DFT results

Calculations on Al₃Mo₃SiGe₂ (C2, No. 5) with WC (remark: doubtful: it includes the strain energy of another functional's geometry) yield an energy of mixing from MoAlGe and MoAlSi in the P3212 structure of 2.557 meV/atom.